Within PBEsol on HSE06 geometries, Hf on Al's site next to interstitial O in alpha-Al2O3 in R-3c (charge 0, spin 1/2, about C1 symmetry, nucleus: Al with 7 O at 1.88 to 2.12 Å, 1.98 Å from the atom with the most spin) (remark: this charge is never the stable one; the isotropic part lacks core polarization) is found to have a ²⁷Al isotropic hyperfine coupling constant of -19.0 MHz and a ²⁷Al anisotropic hyperfine constant b (A∥ = a + 2b) of -1.02 MHz.
A nearest-neighbor Al_La–Y_La pair in A-lanthanum sesquioxide (charge -1, spin 1/2, about Cs symmetry, nucleus: Al with 4 O at 1.78 to 1.82 Å, 1 Y at 3.19 Å and 2 La at 3.24 Å, part of the defect, 3.19 Å from the atom with the most spin) was studied in HSE06 hybrid DFT (remark: the isotropic part lacks core polarization), where its ²⁷Al isotropic hyperfine coupling constant equals 16.9 MHz and its ²⁷Al anisotropic hyperfine constant b (A∥ = a + 2b) equals 0.44 MHz.
Within r2SCAN on HSE06 geometries, Ga on Al's site next to Zn on Al's site in wurtzite AlN in P63mc (charge +1, spin 1, about Cs symmetry, nucleus: Al with 4 N at 1.87 to 1.91 Å, 1.91 Å from the atom with the most spin, mean of 2 alike) (remark: the isotropic part lacks core polarization) is found to have a ²⁷Al isotropic hyperfine coupling constant of -10.2 MHz and a ²⁷Al anisotropic hyperfine constant b (A∥ = a + 2b) of 0.46 MHz.
Within HSE06 hybrid DFT, a nearest-neighbor Al_Zr–H_i pair in ordered Hf0.5Zr0.5O2 in Pc (polar orthorhombic phase, Hf and Zr in alternate (001) planes, charge -1, spin 1/2, about C1 symmetry, nucleus: Al with 6 O at 1.88 to 2.04 Å, part of the defect, 3.91 Å from the atom with the most spin) (remark: this charge is never the stable one; the isotropic part lacks core polarization) is found to have a ²⁷Al isotropic hyperfine coupling constant of 1.11 MHz and a ²⁷Al anisotropic hyperfine constant b (A∥ = a + 2b) of 0.31 MHz.
A nearest-neighbor Al_Zr–Va_O pair in m-zirconium(IV) oxide (charge +2, spin 1/2, on the O site with 3 Zr at a mean 2.09 Å, about C1 symmetry, nucleus: Al with 5 O at 1.85 to 1.91 Å, part of the defect, 1.86 Å from the atom with the most spin) was studied in r2SCAN on HSE06 geometries (remark: the isotropic part lacks core polarization), where its ²⁷Al isotropic hyperfine coupling constant equals -27.6 MHz and its ²⁷Al anisotropic hyperfine constant b (A∥ = a + 2b) equals 1.07 MHz.
A nearest-neighbor Al_Mg–Ti_Mg pair in periclase (magnesium monoxide) (charge 0, spin 3/2, about C2v symmetry, nucleus: Al with 6 O at 1.91 to 1.99 Å, part of the defect, 3.0 Å from the atom with the most spin) was studied in DD-PBE0 on HSE06 geometries (remark: the isotropic part lacks core polarization), where its ²⁷Al isotropic hyperfine coupling constant equals 16.1 MHz and its ²⁷Al anisotropic hyperfine constant b (A∥ = a + 2b) equals 0.58 MHz.